Calculated properties

Ba<sub>2</sub>ZnTeO<sub>6</sub> (111) in Fm-3m, #225 (against: water) was studied in band alignment (HSE06, as a correction to r²SCAN+rVV10) (remark: about 0.9 eV less on a face of like energy), where its lesser of the H₂ and O₂ evolution margins in neutral water at the lowest-energy facet with the HSE06 hybrid functional equals 0.52 eV.